Ba₂La₂Co₄O₁₁ in Pmmm, (011)-oriented surface, top layer a half-occupied layer of O, then O, from the bulk band edges by r2SCAN -> electron affinity 4.6 eV